## quartz-type germanium oxide, N–H defect pair (N_O–H_i), C1-symmetric defect with net charge 0
RPBE at r²SCAN's lattice results
H···O distance from the defect H atom to the nearest acceptor it points toward: 2.219 Å
N-H bond distance at the defect site: 1.028 Å

## rhombohedral LaAlO3 in R-3c, Mg on Al's site next to interstitial H, charge 0, C1 symmetry, atom: the defect's H, with 1 O, 1 Mg and 2 La as neighbours
r2SCAN results
remark: may depend on the cell's size and k-points
H···O distance to the nearest acceptor that the O–H bond points toward: 1.7 Å
oxygen–oxygen distance from the donor to the closest acceptor that its O–H bond points towards: 2.63 Å
O–H···O bond angle for the closest acceptor that O–H points towards: 156 °